Simulation summary

| crystal | symmetry | method | remark | result |
|---|---|---|---|---|
| Ge2 In3 Pt1 Sr3 | P-62m | r2SCAN | - | intensity reflection coefficient at 450 nm 46 %; intensity reflection coefficient at 550 nm 58 %; intensity reflection coefficient at 633 nm 61 %; intensity reflection coefficient at 650 nm 60 % |
| Au2 Ba8 Rh1 | C2/m | r²SCAN+rVV10 | metallic, and in good metals electrons carry most of the heat | K/μ 2.49; longitudinal sound velocity 1.94 km s⁻¹; transverse speed of sound 0.99 km s⁻¹; vm 1.11 km s⁻¹; θ_Debye 89 K; glass limit of κ_lat 0.16 W/(m K) |